First-principles data

| Formula | Symmetry | Theory | Calculated band gap [eV] |
|---|---|---|---|
| trigonal Ba3Fe2PbSe9 | P-3m1 | DFT-HSE06 | 0.00 |